1. Ca2Ba2Sb2O (I4/mmm): HSE06 + spin-orbit coupling Seebeck coefficient S (undoped, DOS scattering, 600 K) -209 uV/K, Seebeck coefficient S (undoped, DOS scattering, 900 K) -165 uV/K
2. TiKPSe5 (C2/m): r2SCAN + spin-orbit coupling (remark: The undoped crystal's own electrons and holes change the coefficient by 10 μV/K or more up to 10¹⁹ per cm³ at 900 K, and the second set's often at heavier doping and lower temperature too. Those values hang on the gap, and on giving electrons and holes the same relaxation time. r2SCAN usually makes a gap too narrow. HSE06 gives these bands a gap of 1.63 eV) Seebeck coefficient S (undoped, DOS scattering, 600 K) -181 uV/K, Seebeck coefficient S (undoped, DOS scattering, 900 K) -183 uV/K